Calculated properties

Ba2SnAsP in P21/m / r2SCAN+rVV10 / formation energy relative to the convex hull 92 meV atom⁻¹ / crystal binding energy relative to isolated atoms 3.90 eV per atom / density 5.12 g cm⁻³ / formation energy E$_f$ calculated with spin–orbit coupling (SOC) -0.990 eV per atom